First-principles data

## YLu (P-6m2), 1 + 1 superlattice
LAK results
near-Fermi-level density of states (DOS, window half-width ≈ 0.4 eV): 1.524 states/eV per atom

## Cu3Au-type TiPt3
r²SCAN results
remark: doubtful: the average over energy may be far from the value at the Fermi level itself, and can even change the other way
near-Fermi-level density of states (DOS, window half-width ≈ 0.4 eV): 0.648 states/eV per atom

## Ag3Al (Pmmn, No. 59)
HSE06 results
near-Fermi-level density of states (DOS, window half-width ≈ 0.4 eV): 0.271 states/eV per atom

## La2PdPtGe4 (C2/m, No. 12), 2 + 2 superlattice
PBEsol results
near-Fermi-level density of states (DOS, window half-width ≈ 0.4 eV): 0.389 states/eV per atom